Calculated properties

tantalum pentoxide [C2/m], T/K = 600
functional: r2SCAN meta-GGA
lattice thermal conductivity: 5.5 W/(m K)
isotopically pure lattice thermal conductivity: 5.5 W/(m K)
lattice thermal conductivity in 100 nm grains: 4.9 W/(m K)
lattice thermal diffusivity: 2.0 mm²/s
isochoric heat capacity: 2.75 MJ/(m³ K)
heat capacity weighted anharmonic linewidth percent of frequency: 6.6

barium tetragermanate [P321], p-type transport
functional: HSE06+SOC
Seebeck coefficient at 300 K (doping 1e+18 per cm³): 753 μV/K
Seebeck coefficient at 300 K (doping 1e+19 per cm³): 555 μV/K
Seebeck coefficient at 300 K (doping 1e+20 per cm³): 358 μV/K
Seebeck coefficient at 300 K (doping 1e+21 per cm³): 166 μV/K

Ba3Sc2S6 [I4/mmm]
functional: HSE06 hybrid DFT
electronic permittivity: 5.01
refractive index: 2.24
birefringence: 0.126
reflectance below the gap: 0.146
electronic polarisability: 41.1 Å³ per formula unit

La3MoO7 [P212121]
functional: r2SCAN+U and HSE06
elastic constant (C11): 139 GPa
elastic constant (C12): 60.0 GPa
elastic constant (C13): 89.6 GPa
elastic constant (C22): 226 GPa
elastic constant (C23): 116 GPa
elastic constant (C33): 225 GPa